Computed values

DFT (r2SCAN) gives PdPb in P6_3/mmc, no. 194 (remark: metallic, and in good metals electrons carry most of the heat) a Debye sound velocity of 1.54 km/s, a max. P-wave velocity VP over all directions of 3.56 km/s, a min. single-crystal sound speed (all directions) of 0.98 km/s, a characteristic acoustic impedance of the polycrystalline material of 38.3 MRayl and a Cahill's glass limit of the phonon thermal conductivity at 300 K of 0.41 W/(m K).

DFT (r2SCAN) predicts that Li2RhAs in F-43m, no. 216 (remark: metallic, and in good metals electrons carry most of the heat) has a Debye sound velocity of 2.62 km/s, a max. P-wave velocity VP over all directions of 5.60 km/s, a min. single-crystal sound speed (all directions) of 1.49 km/s, a characteristic acoustic impedance of the polycrystalline material of 30.2 MRayl and a Cahill's glass limit of the phonon thermal conductivity at 300 K of 0.89 W/(m K).